Calculations on AgMn2GaSe4 (I-42m, No. 121) with PET-OMat-S+D3(BJ) (machine-learned potential) (remark: not the ground state) yield a lowest ω_opt(Γ) (< 0 if imaginary) of 37.01 cm⁻¹. With PET-OMAD-S (machine-learned potential), we obtain for Rb4AuBr2Cl (P2/m) a lowest ω_opt(Γ) (< 0 if imaginary) of 28.99 cm⁻¹.